Computed values

Hf$_{0.5}$Zr$_{0.5}$O$_{2}$:Al,F (P21/c monoclinic) with 6.25% cation-site Al and 3.12% anion-site F, zero pressure, one Hf$_{15}$Zr$_{15}$Al$_{2}$O$_{62}$F$_{2}$ SQS by r2SCAN+rVV10 => average Z*$_{Born}$(Al) 3.39 e, average Z*$_{Born}$(Hf) 5.12 e, average Z*$_{Born}$(Zr) 5.21 e, average Z*$_{Born}$(O) -2.56 e, average Z*$_{Born}$(F) -1.48 e